Calculated properties

strontium lead fluoride SrPbF4 in R-3m, #166, (11-20) surface, d_slab = 8.3 Å
functional: HSE06@PBE
computed Eg^dir: 6.159 eV

rock-salt lutetium bismuthide in Fm-3m, #225, (001) surface, d_slab = 15.3 Å
functional: PBEsol
vacuum work function: 4.07 eV